When a Ga atom (neighbours O at 1.79, 1.82, 1.83 and 1.96 Å; nearest metal Zn at 3.17 Å; 2.59 Å from the defect) at interstitial H (charge +1; as a hydroxyl; nearest metals Zn at 2.5 Å, In at 2.6 Å, Ga at 2.6 Å, Zn at 2.6 Å and Zn at 2.8 Å) in InGaZnO4 in a low-density amorphous state at 4.75 g/cm³ is calculated with r2SCAN ΔSCF (remark: not checked against measurements; a learned potential made the glass; includes a lasting rearrangement of the glass; without the cell's charged background, about 0.2 eV higher per unit of positive charge), the Ga 2p core-level shift (CLS) from the mean Ga binding energy in the pristine film is -0.09 eV.